Simulation summary

Task: estimate the DFT (r2SCAN) result for Zn3Ga3O8 (R-3m).
Answer: heat of formation -1.8 eV atom⁻¹

Q: What does r2SCAN+rVV10 give for copper bismuthate (Pbam)?
A: The heat of formation is -1.1 eV atom⁻¹.

Task: estimate the DFT (r2SCAN) result for Na4Pb2Si3O12 (R-3c).
Answer: heat of formation -2.2 eV atom⁻¹

Task: estimate the r2SCAN+rVV10 result for barium strontium indium selenide (BaSr2In4Se5) (P-3m1).
Answer: heat of formation -1.4 eV atom⁻¹

Task: estimate the DFT (r2SCAN) result for cobalt nickel beryllium silicide (CoNiBeSi) (P4mm).
Answer: heat of formation -0.4 eV atom⁻¹

Task: estimate the HSEsol result for BeSi4O9 (C2).
Answer: heat of formation -3.0 eV atom⁻¹

Task: estimate the r2SCAN+rVV10 result for ordered Ta0.5Nb0.5O2F (Pnma).
Answer: heat of formation -3.2 eV atom⁻¹

Q: What does r2SCAN+rVV10 give for NaLiSr2Th2Cu5Si5 (R3m)?
A: The heat of formation is -0.5 eV atom⁻¹.

Q: What does DFT (r2SCAN) give for the Au-Cd-In compound Au4Cd2In (I4/mmm)?
A: The heat of formation is -0.2 eV atom⁻¹.

Task: estimate the DFT (r2SCAN) result for chromium rhodium telluride (CrRhTe2) (P-3m1).
Answer: heat of formation -0.3 eV atom⁻¹

Q: What does DFT (r2SCAN) give for the Co-Ga compound Co5Ga3 (Cmmm)?
A: The heat of formation is -0.1 eV atom⁻¹.

Task: estimate the r2SCAN+rVV10 result for N2O4 (P21/c).
Answer: heat of formation -0.2 eV atom⁻¹

Q: What does DFT (r2SCAN) give for K40Cu7PO16Se8 (Fmm2)?
A: The heat of formation is -1.3 eV atom⁻¹.

Q: What does DFT (r2SCAN) give for SrThNi4Ge2As2 (P4/mmm)?
A: The heat of formation is -0.7 eV atom⁻¹.

Task: estimate the HSEsol result for Sr2TiGeO6 (Fm-3m).
Answer: heat of formation -2.9 eV atom⁻¹

Q: What does DFT (r2SCAN) give for LaVO4 (I41/a)?
A: The heat of formation is -3.3 eV atom⁻¹.